Calculated properties

Compound, System, Functional, Remark, Result
protonolysis reaction MoO2F2(g) + CH3OH(g) → MoO2(CH3O)F(g) + HF(g), -, ωB97X-D3(BJ), -, S(TS) − S(separated reactants) at 298 K and 1 bar on the singlet spin surface -159.5 J/(mol K); ZPVE term in the enthalpy barrier for the singlet channel with respect to infinitely separated reactants -3.8 kJ/mol
"Hf-doped ZnO (P63mc, 1.39% of Zn sites substituted, 5.9×10²⁰ cm⁻³)", "neutral dopants on a regular lattice, r2SCAN cell of the dopant-free crystal, SOC off", TASK on r2SCAN geometries, not checked against measurements, EF − EC (undoped host with the same number of electrons in jellium) 1.149 eV